DFT results

crystal & symmetry & method & Voigt–Reuss–Hill shear modulus [GPa] & polycrystalline Young's modulus (Hill) [GPa] & Poisson's ratio (Voigt–Reuss–Hill average) & longitudinal sound velocity v$_{l}$ (polycrystalline) [km/s] & v$_{t}$ (polycrystal) [km/s] & Debye temperature derived from elastic moduli [K] \\
\hline
orthorhombic PtPdSi$_{2}$ & Pmc2$_{1}$, no. 26 & PET-OMat-S (machine-learned potential) & 61.03 & 162.3 & 0.330 & 4.958 & 2.500 & 336.9 \\